Calculated properties

WC run on GaInP2N4O2 (P1, no. 1) (remark: doubtful: it includes the strain energy of another functional's geometry) finished: mixing enthalpy with respect to Cm GaPN2O and Cm InPN2O = -0.814 meV atom⁻¹